Computed values

Crystal & Space group & Functional & Spin-splitting energy ΔE (VB) [meV] & k-linear spin-splitting coefficient of the valence band [eV Å] & CB spin splitting [meV] & CB spin-splitting coefficient α [eV Å] \\
\hline
orthorhombic O10 P1 Sb5 & P2$_{1}$2$_{1}$2$_{1}$, no. 19 & r²SCAN + spin-orbit coupling & 9 & 0.08 & 83 & 0.57 \\